Calculated properties

Calculations on Mo(110) bearing an EtCp adlayer (surface cell area 1.12 nm²) with rev-vdW-DF2 (remark: not checked against measurements) yield a mean formation energy per adsorbate (0.9 per nm², against CH4(g) and H2(g)) of 4.51 eV, a mean formation energy per adsorbate (1.8 per nm², against CH4(g) and H2(g)) of 4.60 eV, a mean formation energy per adsorbate (2.7 per nm², against CH4(g) and H2(g)) of 4.68 eV and a mean formation energy per adsorbate (3.6 per nm², against CH4(g) and H2(g)) of 5.02 eV.